CeHf₇O₁₆ in P1, hole carriers by r2SCAN with spin–orbit coupling -> thermoelectric power (TEP) at 600 K with doping of 1e+18 per cubic centimetre 742 μV K⁻¹, thermoelectric power (TEP) at 600 K with doping of 1e+19 per cubic centimetre 544 μV K⁻¹, thermoelectric power (TEP) at 600 K with doping of 1e+20 per cubic centimetre 348 μV K⁻¹, thermoelectric power (TEP) at 600 K with doping of 1e+21 per cubic centimetre 166 μV K⁻¹
LiNi(SO4)F in P-1, at 300 K by r2SCAN+U -> ω at 50% κ_ph accumulation 64 cm-1, ω at 90% κ_ph accumulation 184 cm-1
Sr₃V₂O₃S₄ in P6₃, calculated at 600 K by r2SCAN meta-GGA -> lattice contribution to the thermal conductivity parallel to a 0.70 W m⁻¹ K⁻¹, phonon thermal conductivity along b 0.70 W m⁻¹ K⁻¹, LTC along the c-axis 1.1 W m⁻¹ K⁻¹
naldrettite (Pd₂Sb), electrons in the conduction band by HSE06 with spin–orbit coupling -> thermoelectric power (TEP) at 600 K with doping of 1e+18 per cubic centimetre -2 μV K⁻¹, thermoelectric power (TEP) at 600 K with doping of 1e+19 per cubic centimetre -2 μV K⁻¹, thermoelectric power (TEP) at 600 K with doping of 1e+20 per cubic centimetre -2 μV K⁻¹, thermoelectric power (TEP) at 600 K with doping of 1e+21 per cubic centimetre 0 μV K⁻¹